At the PBEsol level, SnAg [Pm-3m] (remark: doubtful) shows a mean Fermi velocity of 12.13 10⁵ m/s.
At the LDA level, GaCuS2 [P3m1] shows a mean Fermi velocity of 2.445 10⁵ m/s.
According to LDA, delta-ZrH2 has a mean Fermi velocity of 2.646 10⁵ m/s.
At the TPSS level, HfN [P63/mmc] (remark: doubtful) shows a mean Fermi velocity of 5.058 10⁵ m/s.
At the LDA (VWN) level, ordered Mg0.5Hg0.5Se [R-3m] shows a mean Fermi velocity of 3.577 10⁵ m/s.
According to WC, Zn2ReLa [P4/mmm] has a mean Fermi velocity of 3.188 10⁵ m/s.
At the PBE level, Se [C2/m] (under 4.5 GPa pressure) shows a mean Fermi velocity of 5.775 10⁵ m/s.
At the r2SCAN level, Zn3Mo [Pm-3m] (fixed TiZn3 cell) (remark: doubtful) shows a mean Fermi velocity of 4.878 10⁵ m/s.
According to PBEsol, PtRhMo2 [Pmm2] (biaxial ε∥ = +0.8%, (100) plane) (remark: doubtful) has a mean Fermi velocity of 4.123 10⁵ m/s.
At the LDA level, CoFe3 [Cmmm] (uniaxial strain ε = +1.5% along [001]) shows a mean Fermi velocity of 2.765 10⁵ m/s, a spin polarisation near the Fermi level of -6.37 %, a largest spin moment on one atom of 2.150 μB, an energy relative to the unstrained cell of 1.687 meV/atom and a uniaxial stress, positive in tension of 3.972 GPa.
According to LAK, HfZrN2 [P-6m2] (+2.4% biaxial strain in the (0001) plane) (remark: doubtful) has a mean Fermi velocity of 4.670 10⁵ m/s.
According to LDA+SOC, NiSe [P42/mmc] (uniaxial strain ε = -3% along [001]) has a mean Fermi velocity of 2.215 10⁵ m/s.